Calculated properties

hybrid DFT (HSE06) run on NaLi3Be2S4 (space group Cm) finished: calculated minimum direct energy gap = 5.135 eV